Calculated properties

With r2SCAN+rVV10, we obtain for Ag2CuSn (P3m1, #156) (remark: doubtful) an average band velocity magnitude at EF of 9.497 10⁵ m/s.

Calculations on PbZrO3 (I4/m) with DFT-PBE yield a theoretical Eg^dir of 2.432 eV.

Calculations on NiAgCu4Al2 (R3m, #160) (uniaxially strained by +0.8% along [11-20]) with DFT-PBE yield a theoretical band gap of 0.00 eV.

Calculations on fcc rhodium with DFT-PBEsol (remark: doubtful) yield an incompressibility of 291 GPa. In the lab, it shows a bulk modulus of 280 GPa (fcc, 298 K, annealed).